Computed values

crystalline HfZrC2/HfO2, with 4.5 interfacial O atoms per nm²
functional: r²SCAN with HSE06 band edges
remark: a learned potential made the glass; doubtful
p-type barrier height: 4.594 eV

junction between SrHfO3 and LaY0.5Al0.5O3, (001) orientation, at the in-plane lattice constant of LaY0.5Al0.5O3
functional: a dielectric-dependent hybrid+SOC
hole barrier from SrHfO3 into LaY0.5Al0.5O3: -0.352 eV
computed bandgap of SrHfO3: 6.319 eV
computed bandgap of LaY0.5Al0.5O3: 6.715 eV

monolayer PdS2/1T-TaS2 interface
functional: r²SCAN+rVV10
energy per unit area to separate the interface into unrelaxed slabs: 0.280 J/m²
vertical separation d_z at the interface: 3.095 Å
WF of the contact: 5.194 eV
ΔE_vac on adding the sheet: -0.022 eV

W2C (010) (Pbcn) contact to KO (111) (Cmce)
functional: r²SCAN+rVV10 with HSE06 band edges
remark: this method failed a lab check: a barrier's change between two metals on one substrate
n-type barrier height: 2.54 eV
p-type barrier height: 1.69 eV

Ga2Te5 (101) (I4/m) covered by AgInO2 (01-12) (R-3m)
functional: r²SCAN+rVV10 with HSE06 band edges
hole barrier from AgInO2 into Ga2Te5: -1.20 eV
electron barrier from Ga2Te5 into AgInO2: -1.08 eV

SiO2 (110) (I-42d)/ScNbO4 (010) (P2/c) interface
functional: r²SCAN+rVV10
interface separation energy: 2.76 J/m²
minimum atom–atom distance between film and substrate: 1.66 Å
interface dipole (ID): 2.69 eV

NbFeSb (110) (F-43m)/PbBi2S4 (001) (Pnma) interface
functional: r²SCAN+rVV10
interface separation energy: 2.03 J/m²
minimum atom–atom distance between film and substrate: 2.21 Å
interface dipole (ID): -0.88 eV

ZrSi2/Si (100) contact, with segregated Mg
functional: r²SCAN
areal energy density of the interface: 1.10 J/m²

HfW2 (111) (Fd-3m)/AlF3 (0001) (R-3c) interface
functional: r²SCAN+rVV10
remark: this method failed a lab check: work of separation
interface separation energy: 1.89 J/m²

SiC (110) (F-43m)/YScO3 (100) (Pnma) interface
functional: r²SCAN+rVV10
interface separation energy: 2.97 J/m²
minimum atom–atom distance between film and substrate: 1.69 Å
interface dipole (ID): 2.54 eV

crystalline Ir3Tc/ZrO2, with 7 interfacial O atoms per nm²
functional: r²SCAN with HSE06 band edges
remark: a learned potential made the glass; doubtful
p-type barrier height: 2.388 eV

MgPdF6 (01-12) (R-3) covered by Sr3SiO5 (110) (P4/ncc)
functional: r²SCAN+rVV10 with HSE06 band edges
hole barrier from Sr3SiO5 into MgPdF6: 2.90 eV
electron barrier from MgPdF6 into Sr3SiO5: 4.27 eV

TiAl(101) on HfO2(001) (tetragonal zirconia structure)
functional: r²SCAN+rVV10 with HSE06 band edges
n-type barrier height: 1.22 eV

crystalline Rh3Ti on amorphous ZrO2 with 4.5 O/nm² between them
functional: r²SCAN with HSE06 band edges
remark: a learned potential made the glass; doubtful
p-type barrier height: 3.203 eV

Pd/CdTe (110) contact
functional: r²SCAN
areal energy density of the interface: 0.02 J/m²

SnZn/ZrO2
functional: r²SCAN
remark: a learned potential made the glass
work function Φ of the detached electrode: 4.142 eV
work per unit area to separate the interface without relaxation: 0.716 J/m²

SrHg (100) (Pm-3m) contact to LaSF (001) (P4/nmm)
functional: r²SCAN+rVV10 with HSE06 band edges
remark: this method failed a lab check: a barrier's change between two metals on one substrate
n-type barrier height: -0.45 eV
p-type barrier height: 2.80 eV

La2Zr2O7 (110) (Fd-3m)/SrTiO3 (110) (Pm-3m) interface
functional: r²SCAN+rVV10
interface separation energy: 1.00 J/m²
minimum atom–atom distance between film and substrate: 1.97 Å
interface dipole (ID): -0.61 eV

RhSi/CdZnTe2 (001) contact
functional: r²SCAN
areal energy density of the interface: 1.14 J/m²

junction between β-Al0.5In0.25Ga1.25O3 and β-AlGaO3, (010) orientation, at the in-plane lattice constant of β-Ga2O3
functional: a dielectric-dependent hybrid+SOC
remark: this method failed a lab check: barrier for holes
hole barrier from β-Al0.5In0.25Ga1.25O3 into β-AlGaO3: 0.090 eV

LaAlO3 (110) (Pm-3m)/NiSi2 (110) (Fm-3m) interface
functional: r²SCAN+rVV10
remark: an idealized interface; this method failed its lab check
ion-clamped inverse interfacial capacitance C_i⁻¹: -0.2 m²/F
EOT adder in the frozen-ion approximation: -0.1 Å

SrF2 (111) (Fm-3m)/WN (10-10) (P-6m2) interface
functional: r²SCAN+rVV10
remark: an idealized interface; this method failed its lab check
relaxed-ion A/C of the interface: -1.2 m²/F
excess equivalent oxide thickness Δt_eq with ions relaxed in the field: -0.4 Å

junction between MgTe0.1875Se0.8125 and MgTe0.1875S0.8125, (001) orientation, at the in-plane lattice constant of InP
functional: HSE06+SOC
electron barrier from MgTe0.1875Se0.8125 into MgTe0.1875S0.8125: 0.131 eV
hole barrier from MgTe0.1875Se0.8125 into MgTe0.1875S0.8125: 0.277 eV
computed bandgap of MgTe0.1875Se0.8125: 2.869 eV
computed bandgap of MgTe0.1875S0.8125: 3.276 eV

Si3Ge (210) (P-4m2) [diamond structure (310)]/SrAgP (10-12) (P6_3/mmc) interface
functional: r²SCAN+rVV10
interface separation energy: 1.51 J/m²
minimum atom–atom distance between film and substrate: 2.24 Å
interface dipole (ID): 1.45 eV